adsorbed ruthenium cluster of 2 atoms on clean MgO(100), unreacted with the surface | r²SCAN+rVV10 (remark: this method missed its lab check) | energy of the heaped or upright form less the flat-lying form 1.05 eV
α-quartz SiO2 (P3221), S on O's site next to interstitial F, charge +1 | r2SCAN | net atomic charge from Bader analysis for one Si atom 2.3 Å from the center of the defect 3.13 e | net atomic charge from Bader analysis for one Si atom 2.4 Å from the center of the defect 3.13 e | net atomic charge from Bader analysis for one O atom 2.6 Å from the center of the defect -1.59 e | average net Bader charge of 3 oxygen atoms at a distance of 2.7 Å from the defect centre -1.60 e | average net Bader charge of 2 silicon atoms at a distance of 3.0 Å from the defect centre 3.23 e | average net Bader charge of 2 oxygen atoms at a distance of 3.1 Å from the defect centre -1.60 e
(2×2)-O/Ru(0001) (0.25 ML, hcp hollow), C atom (in CH3; bonded to 3 H, and to Ru of the surface) of the adsorbed product of the step Pt(MeCp)Me3 → Pt(MeCp)Me2* + Me*, coverage = 0.99/nm2 | r²SCAN on r²SCAN+rVV10 geometries (remark: the product may have lower forms) | Bader charge on C in the ground state -0.28 e | atoms-in-molecules (AIM) charge on C with the core vacancy present and its charge counted -1.13 e | change in adsorbate Bader electron population from the ground state to the core-hole state (overestimates electron transfer) 0.70
c-boron nitride, C(B), +1 charge state, 1 × 10²⁰ defects per cm³, excluding phonon scattering by free carriers | PBEsol (partly with r²SCAN force constants) + T-matrix and Boltzmann transport (remark: the same calculation in r2SCAN missed its lab check on dopants that give free carriers; the defect's scattering is probably a little low) | 300 K lattice thermal conductivity with phonon MFPs boundary-limited to 20 nm 67.9 W m-1 K-1 | 300 K lattice thermal conductivity with phonon MFPs boundary-limited to 100 nm 214 W m-1 K-1 | 300 K lattice thermal conductivity with phonon MFPs boundary-limited to 1000 nm 528 W m-1 K-1
NH2* on Al/Ni-terminated NiAl(110), simulation cell of 0.94 nm² in the surface plane | optB88-vdW//rev-vdW-DF2 (remark: not checked against measurements; the surface itself rearranges) | average formation energy per adsorbate at a coverage of 10.7 nm⁻², relative to gas-phase NH3 and H2 -0.38 eV | average formation energy per adsorbate at a coverage of 12.8 nm⁻², relative to gas-phase NH3 and H2 -0.28 eV
gas-phase reaction W(OH)5 → W(OH)4 + OH | a collision-limit estimate on CCSD(T)//PBE0-D3(BJ) (remark: not checked against measurements) | upper-limit estimate of log10(k∞ / s⁻¹) at T = 200 °C -25.7 | upper-limit estimate of log10(k∞ / s⁻¹) at T = 300 °C -18.1 | upper-limit estimate of log10(k∞ / s⁻¹) at T = 400 °C -12.7
Pt2Al3 (P-3m1), off-stoichiometric, +0.2 at.% Al | PBEsol + transition-state theory with r²SCAN vibrations (remark: the same calculation in r2SCAN missed its lab check on diffusion in compounds; a lower path may exist) | in-plane (basal) diffusion activation energy Q of Al at 300 °C (net atomic transport, not tracer) 1.57 eV | log10[D_Al (cm² s⁻¹)] for net mass transport, not tracer diffusion, at 100 °C, ⊥ c -23.6 | log10[D_Al (cm² s⁻¹)] for net mass transport, not tracer diffusion, at 300 °C, ⊥ c -16.2 | log10[D_Al (cm² s⁻¹)] for net mass transport, not tracer diffusion, at 400 °C, ⊥ c -14.2
the reaction HCN* → CN* + H* on Mo/N-terminated β-Mo2N(001) | optB88-vdW//rev-vdW-DF2 (remark: not checked against measurements) | ΔE of reaction with adsorbates at infinite separation -0.14 eV
aqueous [FeCl4]²⁻, tetrahedral, quintet | ωB97M-V/SMD//B3LYP-D4 with no outer waters | Fe charge in Knizia's intrinsic atomic orbital scheme 1.23 e | average Cl ligand charge (IAO) -0.81 e | integrated spin density on Fe 3.73
the gas-phase dissociative electron attachment e⁻ + Sn(SH)2 → Sn(SH)⁻ + SH | B2GP-PLYP-D3(BJ)//ωB97X-D3(BJ) (remark: not checked against measurements) | 0 K thermochemical threshold energy 2.01 eV
aluminium nitride (AlN), Ge(N), charge +1, spin 1, about Cs symmetry, nucleus: N with 4 Al at 1.88 to 1.91 Å, 3.24 Å from the atom with the most spin | DD-PBE0 on HSE06 geometries | a_iso(¹⁴N) 4.42 MHz | dipolar hyperfine coupling T of ¹⁴N (A∥ = A_iso + 2T) 1.27 MHz | ¹⁴N nuclear quadrupole coupling constant 0.36 MHz | Voronoi spin population of the atom 0.050 electrons
aqueous-phase ligand substitution [Zn(H2O)6]²⁺ + C2H2O2S²⁻ → [Zn(C2H2O2S)(H2O)4] + 2 H2O, ligand, in any protonation state: thioglycolate | ωB97M-V/SMD//B3LYP-D4 with no outer waters (remark: this method missed its lab check; the method's mean absolute error on like measurements is 8.1 log units) | log K for binding at 25 °C 22.5 | standard Gibbs free energy change for the reaction at 25 °C -128.5 kJ/mol
wurtzite-type ZnO with magnesium substituted on 66.7% of the cation sites, (0001) film, in-plane biaxial strain -2%, a single quasi-random Mg32Zn16O48 configuration | r2SCAN (remark: not checked against measurements) | cell parameter a 3.198 Å | unit-cell dimension along the c axis 5.231 Å
TiN(100) (clean surface), reaction C6H9* + H2O → hexyne + OH* at a full inhibitor layer of 3-hexyne (bound by hexyne → C6H9* + ½ H2; 2.8 per nm²), 1.78 nm² supercell, gas pressure 10 Pa | transition-state theory on rev-vdW-DF2//r²SCAN+rVV10 (remark: r2SCAN+rVV10 missed its lab check on layers' densities and losses) | Arrhenius activation energy for reaction from the adsorbed state (250 °C) 0.42 eV | log10 of the surface reaction rate constant relative to the adsorbed state, k in s⁻¹, T = 250 °C 8.8 | log kb (base 10, backward reaction, s⁻¹) at 250 °C 5.5 | Arrhenius activation energy for desorption of the gaseous product at 250 °C 0.98 eV | common logarithm of k_des in s⁻¹ for the volatile product at 250 °C 8.7 | log10 of the reaction probability per impingement at T = 250 °C -0.1
gas-phase reaction WF5(OiPr) → WF5 + OiPr | r²SCAN-D4//PBE0-D3(BJ) (remark: not checked against measurements) | bond-breaking enthalpy at 298 K 405.8 kJ/mol
acetylacetone (enol) adsorbed on hydroxylated bixbyite Y2O3(111), with 3.1 bridging OH per nm², molecular adsorption, coverage 0.52 nm⁻² | ωB97M-V//r²SCAN+rVV10 (remark: not checked against measurements; at best metastable, as a reacted form is lower in r2SCAN+rVV10) | binding energy to the surface (negative if bound) -1.76 eV
cleavage of the Si(OH)-Si backbond by HF2⁻ in water at a corner of the H-capped Si10 cage model of Si(111), extra explicit waters: 3, etchant: 1 M, mechanism: associative | ωB97M-V/C-PCM//B3LYP-D4 (remark: this method missed its lab check) | activation free energy at 25 °C (largest rise from the reactants or any earlier minimum) 75.1 kJ/mol | log10(k_Eyring/s⁻¹) per bond at 25 °C with 1 mol/L etchant -0.4
amorphous In-Ga-Zn oxide (In:Ga:Zn = 2:2:1), O atom (bonded to 2 In and 2 Ga at 1.95 to 2.29 Å), defect-free, quenched sample 7 | r2SCAN (remark: such values missed their lab check; a learned potential made the glass) | ¹⁷O QCC (C_Q) 3.59 MHz | quadrupolar asymmetry 0.41
O-vacancy defect in an a-In-Ga-O film composition of In:Ga = 3:1 (atomic), structure 4, 180 atoms per cell | HSE06 (remark: a learned potential made the glass; not checked against measurements; the highest saddle's energy is only estimated; corrected for the glass's own relaxation; a lower path may be missing) | percolation barrier for migration, referenced to the deepest site, charge +2 1.08 eV
H-Si(111) surface, reaction SiHCl3(g) + H* → SiHCl2* + HCl(g) (exchange with a surface group; the two bonds swap partners) at a surface Si atom, periodic cell with a 1.15 nm² cross section | RPBE//r²SCAN+rVV10 (remark: not checked against measurements) | activation energy from the adsorbed state 2.59 eV | relative energy of the TS (separated reactants = 0) 2.73 eV | reverse barrier height measured from the adsorbed product state 1.72 eV | overall activation energy (maximum energy increase from any state to any later state, including desorption) 2.73 eV
pair of neutral Ag and Os atoms in vacuum, pair energy minus the sum of the isolated-atom energies, lowest state found | scalar-relativistic ωB97M-V (remark: not checked against measurements; lacks spin-orbit coupling, which matters here) | interaction energy ΔE_int at 1.1 Å 162.3 eV | interaction energy ΔE_int at 1.2 Å 103.4 eV | interaction energy ΔE_int at 1.3 Å 66.55 eV | interaction energy ΔE_int at 1.4 Å 43.06 eV | interaction energy ΔE_int at 1.5 Å 27.99 eV | interaction energy ΔE_int at 1.6 Å 18.32 eV
low-density amorphous InGaZnO4 (5.53 g/cm³), O atom (bonded to 2 In, 1 Ga and 1 Zn at 1.86 to 2.24 Å), no defects, quench #5 | r²SCAN with semicore states (remark: such values missed their lab check; a learned potential made the glass) | ¹⁷O QCC (C_Q) -3.03 MHz
near-interface Si dangling bond with three Si back-bonds at SiO2/Si(001), 0.7 Å into the Si from interface 2, total charge 0, reaction: Si-H → bare Si + H on a nearby anion | r2SCAN (remark: one path at one site in one model; the same calculation in HSE06 missed its lab check) | forward activation energy 2.35 eV
the reaction CH3CH2I* → CH3CHI* + H* on Mo(110) | harmonic transition-state theory on rev-vdW-DF2 (remark: this method missed its lab check on barriers; the path may rise further; only an estimate, as no saddle converged; a reactant or product has no intact minimum; further bonds break past the saddle) | log10 of the forward rate coefficient in s⁻¹ at 200 °C 8.9 | log10 of the forward rate coefficient in s⁻¹ at 300 °C 9.3 | log10 of the forward rate coefficient in s⁻¹ at 400 °C 9.7 | log10 of the reaction probability per gas-surface collision at 300 °C 0.0
diamond (carbon), Ru(C), N↑ − N↓ equivalent to 1 μB at q = +1 and 0 μB at q = 0 | HISS | configuration-coordinate difference ΔQ between the q = +1 and q = 0 equilibrium geometries 0.20 amu^½ Å | max. atomic displacement, +1/0 0.02 Å
gaseous Al(N(CH3)2)2(acac), 10 Pa in 100 Pa of N2, acac: acetylacetonate | unimolecular rate theory on CCSD(T)//PBE0-D3(BJ) (remark: the same calculation in ωB97M-V missed its lab check on main-group rates) | common logarithm of the total one-step unimolecular decomposition rate constant, in s⁻¹, at 100 °C -5.5 | common logarithm of the total one-step unimolecular decomposition rate constant, in s⁻¹, at 200 °C -1.7 | common logarithm of the total one-step unimolecular decomposition rate constant, in s⁻¹, at 300 °C 0.8 | common logarithm of the total one-step unimolecular decomposition rate constant, in s⁻¹, at 400 °C 2.6 | temperature for a total one-step unimolecular decomposition rate of 0.01 s⁻¹ 190 °C
stack of amorphous SiO2 on rutile SnO2(101), interface-1 | HISS (remark: one small model of the interface; the same calculation in HSE06 missed its lab check) | valence band offset (VBM of rutile SnO2 less that of amorphous SiO2) -0.22 eV | conduction band offset (CBM of amorphous SiO2 less that of rutile SnO2) 4.72 eV
V_O at the 180° (110) DW in polar o-phase HfO2 (Pca2_1), with the tetragonal pattern reversed and the polar layers in register, charge +2, defect at (0.25, 0.75, 0.25) of the non-polar parent's cell, 3-fold O site, one defect per 73 Å² of wall | HSE06 on r²SCAN+rVV10 geometries (remark: not checked against measurements; uncorrected for its images' field, which can attract the wall) | E_bind (defect–wall, positive when attractive) 1.014 eV | unsigned energy difference of the defect between the two domains 0.003 eV
elementary step CH2OH* + * → CHOH* + H* on W(110) | harmonic transition-state theory on RPBE//rev-vdW-DF2 | log10 of the forward rate coefficient in s⁻¹ at 200 °C 8.4 | log10 of the forward rate coefficient in s⁻¹ at 300 °C 9.2 | log10 of the forward rate coefficient in s⁻¹ at 400 °C 9.8 | log10 of the reverse rate constant in s⁻¹ at 300 °C, per site at unit coverages 5.3
a-Si:H supercell of composition H12Si108 (hydrogen atomic fraction 10%), reaction Si-Si + HF → Si-F + H-Si of one molecule with one Si-Si bond, reaction at one typical bond 2.37 Å long, with 4 Si around the attacked silicon and 4 Si around the outgoing one, whose remaining bonds lie 90°, 96° and 116° from the reacting bond | PBE0-D3(BJ) on r²SCAN+rVV10 geometries (remark: a learned potential made the glass; the highest of 2 saddles) | computed Eg(Γ) at the transition state 2.27 eV
near-interfacial V_O defect with one F atom added, a-SiO2 on a-InGaZnO4, model #2, at a depth of 2.3 Å in amorphous InGaZnO4 from interface 1 | HSE06 (remark: one site in one model; the defect moves or rebonds away from this site; an unsure charge correction; a lower structure may be missing; not checked against measurements) | binding energy of F relative to a free F atom (positive if bound), Fermi level at the VBM of amorphous InGaZnO4 1.12 eV | fluorine binding energy (positive when bound, relative to the free atom) for a midgap Fermi level in amorphous InGaZnO4 2.43 eV | fluorine binding energy (positive when bound, relative to the free atom) for EF at the bottom of the conduction band of amorphous InGaZnO4 3.75 eV
gaseous InF3(NHMe2)⁺, doublet, in loosely held pieces, cation of: (dimethylamine)trifluoroindium | ωB97X-D3(BJ) | shortest In–F distance 1.896 Å | R_In–N 4.633 Å